First-principles data

Task: estimate the DFT-HSE06 result for MgBi2O5 (space group Cmcm).
Answer: computed E_g 0.00 eV

Q: What does DFT-HSE06 give for MoSc3K3O8 (space group C2/m)?
A: The computed E_g is 1.78 eV.

Q: What does DFT-HSE06 give for PuNiKF6 (space group P312)?
A: The computed E_g is 3.83 eV.

Q: What does DFT-HSE06 give for Sn2Ba5As6 (space group Pbam)?
A: The computed E_g is 0.53 eV.

Task: estimate the DFT-r2SCAN result for OsNaF8 (space group P4/nmm).
Answer: computed E_g 1.35 eV

Task: estimate the DFT-r2SCAN result for ScPdCuO4 (space group Imma).
Answer: computed E_g 0.25 eV

Q: What does DFT-HSE06 give for Cs5OCl2F (space group Cmc2_1)?
A: The computed E_g is 2.85 eV.

Q: What does DFT-HSE06 give for strontium hydride fluoride (space group Pnma)?
A: The computed E_g is 4.90 eV.